Calculated properties

N₂OZr₂ in I4/mmm, +3% (100) biaxial strain, out-of-plane dimension fixed / DSH / computed smallest valence-to-conduction band gap at the same k-point 3.614 eV
platinum disulfide (PtS₂) in P3̄m1, at the lattice parameters of NiS₂ / HSE06+D3(BJ) (remark: doubtful) / computed smallest valence-to-conduction band gap at the same k-point 1.057 eV